Computed values

r2SCAN on r2SCAN+rVV10 geometries predicts that a surface Co atom (bonded to 9 Co, and to C and O of the adsorbate; 0.1 Å above the adsorbate-free surface's top heavy atom) beside intact adsorbed acetone on clean Co(0001) (θ = 1.19 nm⁻²) has a Bader charge of Co (ground state) of 0.12 e, a Bader charge of Co (with the core hole, counting its charge) of 0.01 e, a local spin moment of Co (ground state) of 1.50 μB and a local spin moment of Co (with the core hole) of 0.30 μB.